Calculated properties

compound; system; theory; remark; isotropic ¹¹⁵In hyperfine coupling a [MHz]; axial ¹¹⁵In hyperfine coupling b (A∥ = a + 2b) [MHz]
cubic In2O3; defect pair of a magnesium atom occupying an indium lattice site and a vacant oxygen site, charge +2, spin 1/2, on the In site with 6 O at a mean 2.19 Å, about C1 symmetry, nucleus: In with 6 O at 2.15 to 2.26 Å, 2.26 Å from the atom with the most spin; r2SCAN on HSE06 geometries; the isotropic part lacks core polarization; -60.3; -1.80